Computed values

| Formula | Case | Theory | Remark | Result |
|---|---|---|---|---|
| gaseous OsOF | name: fluorooxoosmium | ωB97M-V//ωB97X-D3(BJ) | not checked against measurements | vertical electron affinity 2.56 eV; adiabatic electron affinity 2.61 eV; anion vertical detachment energy 2.66 eV |
| a-InGaZnO4 at a low density of 5.53 g/cm³ | Ga atom (neighbours O at 1.84, 1.89, 2.03 and 2.09 Å; H at 1.62 Å; nearest metal Zn at 2.80 Å; 1.62 Å from the defect) at interstitial H (charge -1; as H on metal; nearest metals Ga at 1.6 Å, Zn at 2.0 Å, Ga at 2.6 Å, Zn at 3.1 Å and In at 3.2 Å) | r²SCAN | such values missed their lab check; a learned potential made the glass; usually not the lowest form at this charge | quadrupole coupling C_Q of ⁷¹Ga 21.9 MHz; field-gradient asymmetry η 0.88 |
| a parallel bilayer of MoS2 in AbA BcB stacking | sites lettered from the bottom, anions in capitals, in an applied vertical field D/ε0, positive upward, atoms held fixed | HSE06 on r²SCAN+rVV10 geometries | not checked against measurements | out-of-plane electronic polarizability per area over ε0 (slope of the potential step against the field) 10.12 Å |
| amorphous oxide with a metal composition of In:Ga:Zn = 4:1:1 | O atom (bonded to 1 In, 1 Ga and 1 Zn; to 2 In, 1 Ga and 1 Zn without the defect; 2.31 Å from the defect) at an O vacancy (charge +2; the missing O was bonded to 2 In and 2 Ga; nearest metals Ga at 2.2 Å, In at 2.3 Å, In at 2.5 Å, Ga at 2.8 Å and Zn at 3.3 Å) | HSE06 on r²SCAN geometries | such values missed their lab check; a learned potential made the glass; includes a lasting rearrangement of the glass | quadrupole coupling C_Q of ¹⁷O 3.12 MHz |